| Compound | Case | Functional | Remark | Reaction energy before product desorption, relative to the separated reactants [eV] |
|---|---|---|---|---|
| chlorinated m-HfO2(-111) (2.3 terminal Cl/nm², 6.9 bridging Cl/nm²) | reaction Cl* + MoO2Cl2 → MoO2Cl3* (bound by one of its O in the place of that Cl), 1.31 nm² surface unit cell | ωB97M-V//r2SCAN+rVV10 | not checked against measurements; includes the strain of a crowded layer | -0.32 |